Q: What does DFT-HSE06 give for $\mathrm{Cu_{In}}$ in bixbyite indium(III) oxide (most stable geometry for each charge state) (remark: not checked against measurements)?
A: The relaxation volume for q = -1, E$_F$ at the VBM is -2.8 Å3 and the relaxation volume ΔV$_{rel}$ of the -1 charge state, Fermi energy at the conduction band edge is -8.7 Å3.